Computed values

formula; symmetry; system; theory; remark; surface energy per unit area [J m-2]
Ba8Au2P; C2/m; (100) surface, 19.9 Å film; r²SCAN; doubtful: it includes the strain energy of another functional's geometry; 0.22
Sc₄RhInGa₂; No. 166; (101̄0) surface, 5.5 Å thick film; HSE12s; doubtful: it includes the strain energy of another functional's geometry; 1.32
MgIrAgIn; No. 216; (110) surface, 4.6 Å thick film; r²SCAN; -; 1.04
MnAl₄; No. 87; (110) surface, 8.8 Å thick film; GGA-PBEsol; -; 1.55
NbRhCuIn; No. 216; (110) surface, 8.9 Å thick film; r²SCAN+rVV10; -; 2.03
Au₆Cu₇; No. 166; (101̄1) surface, 4.2 Å thick film; r²SCAN; -; 1.23
NiAu₄Zn₃; No. 123; (110) surface, 8.8 Å thick film; HSE; doubtful: it includes the strain energy of another functional's geometry; 0.91
GaAl₂P₃; No. 36; (110) surface, 7.6 Å thick film; DFT-LDA; doubtful: it includes the strain energy of another functional's geometry; 1.01